At the r2SCAN+rVV10 level, a single carbon atom on the (100) face of rhodium (remark: the program warned about an electronic state) shows a d_min(adatom–Rh) at the saddle point of the lowest-energy hopping path of 1.79 angstrom, a Δz from the clean surface's topmost atom, at the saddle point of the hop with the lowest activation energy of 1.19 angstrom, a q_Bader at the saddle point of the easiest hop of -0.31 e and a magnitude of the adatom's Hirshfeld spin moment at the transition state of the lowest-barrier hop of 0.00 μ_B.